DFT results

Compound & Symmetry & Case & Theory & Remark & Highest phonon wavenumber at q = 0 (without LO–TO splitting) [cm⁻¹] \\
\hline
TaTe4 & P4/mcc & - & optB88-vdW & without LO-TO splitting & 171 \\
cesium sodium magnesium selenide CsNaMgSe$_{2}$ & I$\bar{4}$m2 & - & PBEsol & without LO-TO splitting & 270 \\
Cu$_{4}$S$_{3}$O & I$\bar{4}$2m & at 2.5 GPa & PBEsol & without LO-TO splitting & 416 \\
intermetallic AgPt & P4/nmm & - & PBEsol & without LO-TO splitting & 189 \\
Zn$_{2}$STe & P$\bar{4}$m2 & - & HSE06 & without LO-TO splitting & 260 \\
Mg3HgO4 & C2/m & - & PBEsol & without LO-TO splitting & 540 \\
intermetallic TiNb$_{2}$Pt & P4$_{2}$/mmc & - & PET-OMat-S (machine-learned potential) & without LO-TO splitting & 306 \\
Zr$_{4}$Ta$_{4}$Se$_{3}$S & I4mm & - & rVV10 & without LO-TO splitting & 313 \\
Zn$_{2}$SnSiAs$_{4}$ & I$\bar{4}$2m & - & PBEsol & without LO-TO splitting & 401 \\
scandium hafnium nitride Sc$_{2}$HfN$_{3}$ & Immm & - & HSE06 & without LO-TO splitting & 583 \\
Ti2Mo2C3 & C2/m & +0.75% biaxial strain in the (001) plane & PET-OMat-S (machine-learned potential) & without LO-TO splitting & 707 \\
barium cadmium sulfide Ba$_{2}$CdS$_{3}$ & Immm & - & r²SCAN & without LO-TO splitting & 247 \\